DFT results

Within PET-OMAD-S (machine-learned potential), monoclinic Cu₄C₄N₄Se₃S (Cm) is found to have an incompressibility of 47 GPa. hexagonal Y₆PdBi₂ (P-62m) was studied in PET-MAD-S 1.6 (machine-learned potential), where its incompressibility equals 59 GPa. tetragonal Ru₄CuAl₅ (P4/m) was studied in GGA-PBEsol, where its incompressibility equals 198 GPa. cubic Mg₂Sc₆N (Fm-3m) was studied in MACE-MPA-0 (machine-learned potential), where its incompressibility equals 64 GPa. trigonal Au₅CuSn₆ (P-31m) was studied in GGA-PBEsol, where its incompressibility equals 92 GPa. tetragonal Ba₂AuP (I4/mmm) was studied in GGA-PBEsol, where its incompressibility equals 44 GPa. tetragonal Cs₃InBr₄ (I4/mmm) was studied in PET-OMAD-S (machine-learned potential), where its incompressibility equals 15 GPa. Pb2Zr3O8 (C2/m) was studied in LC-ωPBE, where its incompressibility equals 51 GPa. Hf5Ga (Cmmm) was studied in PET-MAD-S 1.6 (machine-learned potential), where its incompressibility equals 94 GPa. hexagonal CaPd₃Al₂ (P6/mmm) was studied in GGA-PBEsol, where its incompressibility equals 118 GPa. Within GGA-PBEsol, MgCd3Se3Te (P3m1) is found to have an incompressibility of 47 GPa. Within GGA-PBEsol, tetragonal Ta₃IrRh₂ (P4/mmm) is found to have an incompressibility of 273 GPa.